First-principles data

According to GGA-PBE, the (10-10) surface of layered hexagonal AlN in P63/mmc (14.3 Å film) has an ionization energy of 4.56 eV. In the lab, AlN (P63mc) shows an ionisation energy of 9.5 eV (air-exposed epitaxial film, unchanged after sputter and anneal, synchrotron ARUPS).
According to HSE06@PBE, the (11-20) surface of Zn2STe in R3m (8.1 Å film) has an ionization energy of 6.00 eV.